YSc₂GaO (Cmcm, no. 63) was studied in LDA (remark: doubtful: it includes the strain energy of another functional's geometry), where its ΔE_mix vs. Cmcm Y₃GaO and Cmcm Sc₃GaO equals 38.81 meV atom⁻¹.